{"compound": "Y transport along the Σ11 (113)/[11̄0] symmetric tilt grain boundary in face-centred cubic Rh", "method": "r2SCAN meta-GGA", "remark": "this method missed its lab check", "segregation energy, E_seg, with respect to the most stable bulk site in Rh (negative for attraction) [eV]": -0.73}